HISS predicts that CoB (Pnma) (remark: without LO-TO splitting) has a highest Γ-point phonon frequency of 743 cm-1.
r²SCAN+D3(BJ) predicts that Li₂SrPbBi₂ (P-3m1) has a harmonic mean of the directional hole effective masses of 0.185 m_0 and a median optical transition energy E_med of 1.789 eV.
DFT (LDA) predicts that HfNiCuIn (F-43m) has an atomic volume of 15 A^3/atom.
HSEsol predicts that BaRu₂S₄O₂ (C2) (remark: doubtful) has a computed smallest direct gap of 0.496 eV.